First-principles data

PBE predicts that SrBeSi (P63/mmc) has a D_calc of 3.20 g/cc, a cohesive energy per atom of 3.57 eV atom⁻¹ and a D(E_F) of 0.30 per eV per atom. r2SCAN gives LaRhGe (P21/c) a V/N of 21.9 Å^3/atom. Our DFT code (LDA, charged gate) gives F|Si4|CN at +1.5% strain with 17×10¹² holes per cm² an electric-field-induced change in E_g of 14 meV, an applied gate voltage of -3.56 V and a capacitive equivalent thickness of 1.78 nm. PBEsol predicts that Na3NO4 (sodium orthonitrate) (R3c, rhombohedral) has a D_calc of 2.70 g/cc. r2SCAN gives Ba5Pd2H3 (C2/m) a ΔE_f of -0.46 eV atom⁻¹. r2SCAN gives ThNiPN (P4/nmm) a ΔE_f of -1.38 eV atom⁻¹. r2SCAN+rVV10 predicts that Heusler InAu2Sc(1 1 1) surface has a work function φ of 4.54 eV. PBEsol predicts that N/CH3-functionalized 3C-SiC(111) (C face, N:CH3 = 2:1, ε = −0.5%) has a ΔE_graft of -0.474 eV per site. PBE predicts that InPd2La(1 1 0) surface (Fm-3m, cubic) has a work function φ of 2.96 eV. r2SCAN+rVV10 gives the (001) surface of Ti2TaNb (Immm) a γ_surf of 2.28 J/m2. VASP (mBJ) gives 1e15 cm⁻³ doped Ga3InAsP3 of thickness 0.92 µm (remark: an upper limit) a tunneling current density at breakdown (log10) of -20 A/cm². r2SCAN predicts that Ag6TlPo4 (I4/mmm) has a theoretical bandgap of 0.00 eV. r2SCAN+rVV10 predicts that Zr12P13Se11 (Pmm2, orthorhombic) (NM calculation) has a D_calc of 5.68 g/cc, a cohesive energy per atom of 5.40 eV atom⁻¹ and a D(E_F) of 0.231 per eV per atom. r2SCAN predicts that Sn2Hf4NaSi(1 1 0) surface (I4/mcm, tetragonal) has a work function φ of 3.66 eV. r2SCAN gives CaSiP2 (I-42d, tetragonal) a magnetic moment per atom of 0.00 μB/atom. VASP (PBEsol) predicts that H in Cu with 100 ppm Y at 260 °C has a migration energy E_m of 0.410 eV, a binding energy to the trap of 0.0880 eV and a base-10 logarithm of the apparent diffusion coefficient D_app in m² s⁻¹ of -10.16. r2SCAN+rVV10, against HSE06's band edges predicts that an interstitial hydrogen atom (H(i)) in PbI2 (lead iodide) (P63/mmc, hexagonal) has a donor ionization energy ΔE_D from the conduction band edge of 1.68 eV, an acceptor level of interstitial hydrogen above the valence-band maximum of 1.18 eV and a depth of the defect's deepest level from the nearer band edge of 1.18 eV. r2SCAN predicts that Al2Sr (Imma, orthorhombic) has a V/N of 25.1 Å^3/atom. HSE06 gives three-coordinate oxygen vacancy neighboring zirconium and aluminum in the polar HfO2 polymorph at a relative chemical potential Δμ(O) of −2 eV (remark: Fermi level 2 eV below the conduction edge) a ΔE_f of 4.04 eV. r2SCAN+rVV10 predicts that LuLaSe3(0 1 1) surface (Cmcm, orthorhombic) has an E_vac − E_VBM of 5.94 eV. HSE06 gives AlGe14VO32 (Cmmm, orthorhombic) a theoretical bandgap of 2.48 eV. r2SCAN+rVV10 predicts that Nb2O3Br4 (C2, monoclinic) has a magnetic moment per atom of 0.00 μB/atom. VASP (PBE, rigid bands) predicts that H|Ge1Si1|CCH at −2.5% strain with 20×10¹² holes per cm² has an electric-field-induced change in E_g of 56 meV. PBEsol predicts that 8 µm of 2H-GaN, doped to 4e15 cm⁻³ has an energy of formation from the binary constituents of 0.0 meV atom⁻¹. PBE gives Ga6Y2Ba(0001) surface (P6/mmm, hexagonal) a work function φ of 1.77 eV. r2SCAN predicts that Sr3O(CO4) (I4/mcm) has a D_calc of 5.06 g/cc, an energy relative to competing phases of 71 meV atom⁻¹ and a cohesive energy per atom of 5.64 eV atom⁻¹. r2SCAN predicts that PbAu3Sc4Ba (P4/nmm, tetragonal) has a magnetic moment per atom of 0.00 μB/atom. r2SCAN predicts that KSiBO4 (P63) has a D_calc of 2.89 g/cc, an energy relative to competing phases of 26 meV atom⁻¹ and a cohesive energy per atom of 6.01 eV atom⁻¹. r2SCAN predicts that CdNi4La (P63mc, hexagonal) has a magnetic moment per atom of 0.19 μB/atom. Our DFT code (r2SCAN) predicts that Bi in Si(001) at +2% strain under Br at Δμ = −0.5 eV has a surface energy γ of 0.814 J/m2, a chemical potential Δμ at clearing of -1.11 eV, a mean surface stress of 0.0902 N/m, a phase-boundary distance of 0.58 eV and an energy change on segregation of -2.06 eV. r2SCAN+rVV10 predicts that InLa4 (I4/m, tetragonal) has a D_calc of 6.86 g/cc, an energy relative to competing phases of 23 meV atom⁻¹, a cohesive energy per atom of 4.21 eV atom⁻¹ and a D(E_F) of 1.14 per eV per atom. r2SCAN predicts that LiVO4H2 (Fdd2, orthorhombic) has a V/N of 9.3 Å^3/atom.